Computed values

[ωB97X-D3(BJ)] gaseous W(C2H4)(CO)5⁻, doublet, anion of: pentacarbonyl(ethylene)tungsten (remark: the ion is at best metastable): lowest Hirshfeld ligand spin population ρ_s(CO) = -0.01, highest integrated spin density on one carbonyl ligand (Hirshfeld partitioning) = 0.41
[ωB97X-D3(BJ)] gaseous RhMe(CO)3⁻, doublet, anion of: tricarbonyl(methyl)rhodium: lowest Hirshfeld ligand spin population ρ_s(CO) = 0.17, highest integrated spin density on one carbonyl ligand (Hirshfeld partitioning) = 0.32
[ωB97X-D3(BJ)] gaseous IrMe(CO)3⁺, doublet, cation of: tricarbonyl(methyl)iridium: lowest Hirshfeld ligand spin population ρ_s(CO) = 0.00, highest integrated spin density on one carbonyl ligand (Hirshfeld partitioning) = 0.01
[ωB97X-D3(BJ)] gaseous MnH(CO)5⁺, doublet, cation of: pentacarbonylhydridomanganese: lowest Hirshfeld ligand spin population ρ_s(CO) = -0.02, highest integrated spin density on one carbonyl ligand (Hirshfeld partitioning) = 0.05